Within B3LYP-D4/C-PCM with no outer waters, [In(C2H7NO)2(H2O)2]³⁺ in aqueous solution (distorted octahedral, singlet, ligand bound by 2 alcohol OH and 2 amine N, protonated at coordinated alcohol O ×2; ligand, in any protonation state: ethanolamine) is found to have a shortest bond length from In to the ligand's amine N of 2.219 Å, a longest bond length from In to the ligand's amine N of 2.227 Å, a shortest bond length from In to the ligand's alcohol OH of 2.254 Å, a longest bond length from In to the ligand's alcohol OH of 2.267 Å, a min. In–water bond length of 2.222 Å and a largest In–O_w bond distance of 2.228 Å.